Simulation summary

DFT-HSE06 predicts that the neutral O self-interstitial in monoclinic Cd2K2O4Sr (C2/m) (27-atom cell, from the pure elements) has a defect formation energy of 0.45 eV.
GAM gives a neutral vacancy on the Zn sublattice (14-fold site) in tetragonal Cu2TaZn3 (P4/mmm) (24-atom cell, from the pure elements) a defect formation energy of 2.10 eV.